DFT results

1. F-43m ZnSe(110) on Fm-3m Mg2Ge(111): r2SCAN+rVV10 with HSE06 band edges barrier height for holes going from the film to the substrate -1.27 eV, barrier height for electrons going from the substrate to the film 0.653 eV
2. P-3m1 SiTe2(10-10) on F-43m GaP(111)B: r2SCAN+rVV10 with HSE06 band edges (remark: this method failed a lab check: a barrier's change between two metals on one substrate) Schottky barrier Φ$_{n}$ 1.03 eV, Schottky barrier Φ$_{p}$ 1.18 eV